Simulation summary

Compound	Space group	Case	Theory	Remark	Result
Cd4Mg3S2Se5	R3m	-	DFT (r2SCAN)	-	mean atomic volume 21.1 A^3/atom
Cu4S3	I41/amd	-	SOGGA	doubtful: it includes the strain energy of another functional's geometry	enthalpy of formation -0.01 eV atom⁻¹
CaSc2Zn6	P6/mmm	-	DFT-PBEsol	-	density 5.447 g/cm3; mean nearest-neighbour (NN) spacing 2.626 Å; unit cell dimension a 7.571 Å; cell parameter along the c axis 3.207 Å; avg. NN distance at the Sc site (12 neighbors) 2.973 Å
TiTa2NiSi4	Pmm2	under 3 GPa pressure	PET-OMat-S (machine-learned potential)	-	mean atomic volume 14.5 A^3/atom
BaTaP2	R-3m	-	hybrid DFT (HSE06)	-	lowest zone-centre optic mode frequency (negative when imaginary) 78.96 cm^-1
NiMo2Si2	C2/m	-	DFT (r2SCAN)	-	electronic density of states near the Fermi level (within about 0.2 eV) 0.438 states/eV per atom
PbSnS3	Pm-3m	under 12 GPa pressure	SevenNet-0 (machine-learned potential)	-	vL (polycrystal) 4.957 km/s; transverse elastic wave velocity in the polycrystal 2.496 km/s; Debye characteristic temperature from elastic data 297.3 K
C2H6N4Se2	P21/c	under 4.5 GPa pressure	HSE06+D3	-	distance from hydrogen to the furthest atom in its first coordination sphere 1.034 Å; dilatation ΔV/V -16.24 %
YIrAgAl5	C2/m	-1% uniaxial strain along [010]	DFT (r2SCAN)	-	mean atomic volume 18.1 A^3/atom
BaSiO3	Pm-3m	on the lattice of SrSiO3	hybrid DFT (HSE06)	-	average electron effective mass 0.32 mₑ
Ta4AlW5	P4/mmm	+2.4% biaxial strain in the (100) plane, other dimensions held	hybrid DFT (HSE06)	-	electronic density of states near the Fermi level (within about 0.2 eV) 0.605 states/eV per atom; strain energy 31.53 meV per atom; direction-averaged in-plane stress σip (positive for tension) 11.97 GPa
NiSb4Te7	P-3m1	-	vdW-DF-cx	-	electronic density of states near the Fermi level (within about 0.4 eV) 0.460 states/eV per atom
Ru21B6Sn2	Fm-3m	same cell size and shape as Co21B6Sn2	DFT-PBEsol	-	electronic density of states near the Fermi level (within about 0.4 eV) 0.741 states/eV per atom
BaPbSc4O8	Pm	-	DFT-PBEsol	-	enthalpy of formation -3.00 eV atom⁻¹
WC-type RuB	-	under uniaxial strain of -0.8% in the [11-20] direction	optB88-vdW	-	mean atomic volume 10.2 A^3/atom
Mg4LaGe3	P4/mmm	-	hybrid DFT (HSE06)	without LO-TO splitting	maximum zone-center phonon frequency (no LO-TO splitting) 302 cm^-1
ordered W0.5Mo0.5O2	Amm2	-	TM	doubtful: it includes the strain energy of another functional's geometry	enthalpy of formation -1.93 eV atom⁻¹
Co8Pt	I4/mmm	same cell size and shape as Co8Ni	DFT-PBEsol	-	electronic density of states near the Fermi level (within about 0.2 eV) 1.048 states/eV per atom; spin polarization P close to the Fermi level -57.79 %; Voigt–Reuss–Hill shear modulus 140.3 GPa; Young's modulus E in the Hill approximation 365.6 GPa; elastic constant C11 544.0 GPa; elastic constant C12 139.9 GPa
FePdAs	P4/nmm	-	hybrid DFT (HSE06)	-	magnetic moment 1.08 μ_B/atom
wurtzite InSb	P63mc	+2.25% shear strain between [11-20] and [0001]	DFT (r2SCAN)	-	mean nearest-neighbour (NN) spacing 2.832 Å; min. Sb–1NN distance 2.832 Å; distance from antimony to the furthest atom in its first coordination sphere 2.847 Å
La2GaAl4Si	Amm2	-	optB86b-vdW	-	computed energy gap 0.00 eV
ordered WSe0.75Te1.25	Cm	-	r²SCAN+rVV10	-	avg. NN distance at the W site (6 neighbors) 2.656 Å
ordered Hf0.5Ti0.5Rh3	P4/mmm	under biaxial strain of +2.4% in the (001) plane	r²SCAN+SOC	-	electronic density of states near the Fermi level (within about 0.2 eV) 0.912 states/eV per atom
Li2Si3O7	Pbcm	-	hybrid DFT (HSE06)	-	computed energy gap 7.18 eV